Simulation summary

FeNi$_{5}$ [P-3m1, trigonal] (2 GPa) was studied in WC, where its density of states within about 0.2 eV of the Fermi energy equals 1.363 states/eV per atom, its spin polarization near E$_{F}$ equals -74.67 % and its highest spin magnetic moment among all atomic sites equals 2.603 μ_B.

Within LDA (VWN), Ge$_{2}$Ga$_{2}$Se$_{5}$ [P-3m1, trigonal] is found to have a density of states within about 0.2 eV of the Fermi energy of 0.195 states/eV per atom.

Within SCAN, NbTaSi2 [Pmm2] (-2% uniaxial strain along [001]) is found to have a density of states within about 0.2 eV of the Fermi energy of 0.358 states/eV per atom and a Fermi-surface average of v$_{F}$ of 7.386 10⁵ m/s.

Within optB88-vdW, Se [C2/m] (remark: doubtful: the k-mesh, or the interpolation on it, may be too coarse) is found to have a density of states within about 0.2 eV of the Fermi energy of 0.173 states/eV per atom and a Fermi-surface average of v$_{F}$ of 5.336 10⁵ m/s.